First-principles data

* Cl at the Rh/TiN coincidence phase boundary with (111) planes facing each other and N-terminated TiN, most stable solute position, Γ = 1/1.00 atoms/nm², 16:13 interface supercell, twisted by 13.9°, TiN lattice strained -0.4% and -0.4%: DFT (r2SCAN) (remark: an idealized interface, with no sites tried inside the TiN) closest Cl-Rh separation at the solute atom 2.34 Å, closest Cl-N separation at the solute atom 2.82 Å, Bader partial charge of the Cl impurity atom -0.39 e, Voronoi atomic volume of segregated Cl 13.8 Å^3
* Cl segregant at the Σ11 (113)[1-10] STGB in fcc Rh, ground-state solute position, one solute per 0.84 nm² of boundary: DFT (r2SCAN) closest Cl-Rh separation at the solute atom 2.35 Å, Bader partial charge of the Cl impurity atom -0.41 e, Voronoi atomic volume of segregated Cl 14.9 Å^3